Simulation summary

| Compound | Symmetry | Functional | Result |
|---|---|---|---|
| PbAlPuO6 | P-31c | r2SCAN meta-GGA | Pu-projected spin moment magnitude from a calculation with spin-orbit coupling 1.08 μB |
| monoclinic Zn3Cr4Sc2C3 | C2/c | r2SCAN meta-GGA | Fermi-level DOS projected onto Sc 3d orbitals (per eV per Sc atom) 0.36; Fermi-level DOS projected onto Cr 3d orbitals (per eV per Cr atom) 0.64; Fermi-level DOS projected onto Zn 3d orbitals (per eV per Zn atom) 0.008; Fermi-level DOS projected onto C 2p orbitals (per eV per C atom) 0.12 |
| orthorhombic InZnZr | Cmmm | r2SCAN meta-GGA | electronic density of states at the Fermi level N(EF) 0.41 per eV per atom |
| monoclinic In2PtCa8 | C2/m | r2SCAN meta-GGA | ε″ (interband, 3 eV) 6.0; ε″ (interband, 5 eV) 3.8 |